Simulation summary

Compound; Space group; System; Functional; Remark; Defect formation enthalpy ΔH_f [eV]
Cs4Sb2O5; Cm, no. 8; neutral Sb vacancy defect (site 2 of 2), 44-atom cell, from the pure elements; TM; doubtful: it includes the strain energy of another functional's geometry; 7.2
TaNi6Ga; P-6m2, no. 187; neutral Ni vacancy defect (site 2 of 2), 24-atom cell, from the pure elements; DFT-r2SCAN; -; 1.6
Ca2Cu4ZnGe3; P-4m2, no. 115; neutral C at an interstitial site, 30-atom cell, from the pure elements; TM; doubtful: it includes the strain energy of another functional's geometry; 2.9
VRhSb; F-43m; neutral V vacancy, 24-atom cell, from the pure elements; r2SCAN+rVV10; doubtful; 0.5
Cd2HgSeTe2; P3m1, no. 156; neutral Cd vacancy defect (next to 4 Se), 36-atom cell, from the pure elements; r2SCAN+D3(BJ); doubtful: it includes the strain energy of another functional's geometry; 3.4
MgZn2Te3; Cmc21, no. 36; neutral Te vacancy defect (site 3 of 3), 24-atom cell, from the pure elements; TM; doubtful: it includes the strain energy of another functional's geometry; 3.4
NiCu11Sn4; Pmm2, no. 25; neutral C at an interstitial site, 32-atom cell, from the pure elements; rMS-RPBEl; doubtful: it includes the strain energy of another functional's geometry; 3.1
CdIn2Se4; I-42m, no. 121; neutral Cd vacancy defect, 28-atom cell, from the pure elements; SCAN+rVV10; doubtful: it includes the strain energy of another functional's geometry; 3.0
La3Fe2Cu2Si4; Immm, no. 71; neutral Fe vacancy defect, 33-atom cell, from the pure elements; SevenNet-l3i5 (machine-learned potential); -; 0.9
Sr2Ir3PtGa4; P-4m2; neutral Pt interstitial, 30-atom cell, from the pure elements; r2SCAN+D3(BJ); -; 1.5
SrZrN2; R-3m, no. 166; neutral Sr vacancy defect, 52-atom cell, from the pure elements; WC; doubtful: it includes the strain energy of another functional's geometry; 4.5
PdNi2InSb; P3m1, no. 156; neutral Ni-on-Pd antisite defect, 30-atom cell, from the pure elements; SevenNet-0 (machine-learned potential); -; 0.7
MgSn3Zn2O6; Pmm2, no. 25; neutral Sn self-interstitial, 24-atom cell, from the pure elements; vdW-DF-cx; doubtful: it includes the strain energy of another functional's geometry; 3.6
MgZn2-type Na2Ba; -; neutral Na vacancy defect (site 1 of 2), 36-atom cell, Ba-rich; SG4; doubtful: it includes the strain energy of another functional's geometry; 0.6
Mg3Cd3S2Se4; Cm, no. 8; neutral Mg vacancy defect (site 2 of 3), 36-atom cell, from the pure elements; DFT (LDA); doubtful: it includes the strain energy of another functional's geometry; 5.5
AgAlSnSe4; Imma, no. 74; neutral Sn vacancy defect, 28-atom cell, from the pure elements; DFT-HSE06; doubtful: it includes the strain energy of another functional's geometry; 5.0